DFT results

AMSET without the carriers' screening of phonons (r2SCAN's bands fitted to HSE06's, with spin-orbit coupling) gives ordered CdSb₀.₅As₀.₅ in Pca2₁, No. 29 (temperature: 600, bands: hse06, carriers: holes, doping: 19) a mobility of holes at 600 K by AMSET of 85 cm²/(V s), a mobility of holes at 600 K by AMSET along the second-best axis of 81 cm²/(V s), a share of polar phonons in the pure crystal's scattering of holes at 600 K of 97 %, a rate at which polar phonons scatter holes in the pure crystal at 600 K of 57.4 per ps, a mobility with 10¹⁹ holes per cm³ at 600 K by AMSET of 77 cm²/(V s) and a conductivity with 10¹⁹ holes per cm³ at 600 K by AMSET of 124 S/cm.

HSE06 predicts that MgB₂C₂ in Pbcn, No. 60 has a calculated least direct gap of 1.80 eV.

r2SCAN+rVV10 gives Zn3CoS4 in P-43m (temperature: 300) a share of the heat-carrying phonons' scattering that is by four-phonon collisions at 300 K by the Boltzmann equation in r2SCAN of 25.4 % and a free path beyond which half of the heat is carried at 300 K by the Boltzmann equation in r2SCAN of 458.4 nm.

the Boltzmann equation for a metal (on r2SCAN's electron-phonon coupling, with PBEsol's spin-orbit correction) gives ordered Ta₀.₇₅Nb₀.₂₅Tc in Im-3m, No. 229 (spin-orbit: if heavy) a phonon-limited resistivity at 300 K of 4.18 μΩ cm, a phonon-limited resistivity at 300 K along the best direction in r2SCAN, with any correction for spin-orbit coupling of 4.18 μΩ cm, a ratio of the highest to the lowest resistivity by direction in r2SCAN, with any correction for spin-orbit coupling of 1.00, a mean free path of electrons at 300 K in r2SCAN, with any correction for spin-orbit coupling of 43.5 nm, a Drude lifetime of the electrons at 300 K in r2SCAN, with any correction for spin-orbit coupling of 41.4 fs and a resistivity at 300 K of a square wire 8 nm wide in r2SCAN, with any correction for spin-orbit coupling of 23.3 μΩ cm.

r2SCAN gives Be₄Si₂C₅ in P-3m1, No. 164 a volume of 8.4 Å³/atom.

SCAN predicts that ordered SrHg₁.₅Cd₀.₅O₃ in C2/m, No. 12 has a volume of 18.6 Å³/atom.

r2SCAN gives NaAgIn₂Se₄ in R-3m, No. 166 a magnetic moment of 0.00 μB/atom.

r2SCAN gives AcAlN₂ in P2₁2₁2₁, No. 19 an electronic permittivity by r2SCAN of 6.21.

r2SCAN predicts that Ag2AlBSe4 in I-4 has a formation energy of -0.43 eV/atom.

r2SCAN gives Hf₆CN₅ in C2/m, No. 12 a magnetic moment of 0.00 μB/atom.

r2SCAN+rVV10 predicts that TiOF in P2₁/c, No. 14 has a volume of 11.4 Å³/atom.

r2SCAN gives MgW2O6 in P42/mnm a density of 8.28 g/cm³, an energy above competing phases of 55 meV/atom and a cohesive energy of 6.27 eV/atom.

optB86b-vdW predicts that TiHg2 in P-3m1 has a formation energy of 0.11 eV/atom.

Boltzmann equation in r2SCAN+rVV10 predicts that Rb2BaSnTe4 in P212121 (temperature: 300) has a mean width of the phonons, as a share of their frequency, in r2SCAN with dispersion forces at 300 K of 8.3 %.

r2SCAN+rVV10 predicts that Bi₃SbS₆ in R-3m, No. 166 has a density of 6.07 g/cm³, an energy above competing phases of 43 meV/atom and a cohesive energy of 3.27 eV/atom.

HSE06 gives ZnAl2GeSb4 in I-42m a calculated least direct gap of 1.04 eV.